compound & symmetry & method & remark & formation energy [eV/atom] \\
\hline
orthorhombic WMoIrRu & Pmmm & r2SCAN+SOC & - & -0.13 \\
orthorhombic TaIrRhNi & Pmmm & mBEEF & - & -0.57 \\
cubic Cs$_2$CdZnF$_6$ & Fm-3m & AM05 & - & -2.54 \\
Cd2ZnSe3 & Cc & MACE-MPA-0 (machine-learned potential) & - & -0.66 \\
tetragonal Si$_3$Ge$_2$Sn & I-4m2 & PBEsol & - & 0.06 \\
Ti3Zn2Al & P4/mmm & AM05 & doubtful: it includes the strain energy of another functional's geometry & -0.28 \\
Mg2GaSn & I4/mmm & SCAN+rVV10 & - & -0.17 \\
trigonal ZrSnSe$_2$Te$_2$ & P3m1 & LDA & - & -0.65 \\
NaSe2F2 & C2/m & LDA & - & -1.47 \\
cubic AgBC$_4$N$_4$ (silver tetracyanoborate) & P-43m & r2SCAN+D3(BJ)-ATM & - & 0.28 \\
monoclinic ordered Sn$_{0.25}$Si$_{0.75}$ & C2/m & r2SCAN & - & 0.13 \\
Sr3Al2P4 & C2/c & MACE-MPA-0 (machine-learned potential) & - & -1.02 \\